First-principles data

At the PBEsol+DMFT level, Ta substituting for Hf (site 1 of 2) in Hf2ZrVSe8 [P2/m] (1 in 4) shows a largest paramagnetic-state d-shell local moment at long times of 1.613 Bohr magnetons and a largest instantaneous d-electron local moment of 2.261 Bohr magnetons.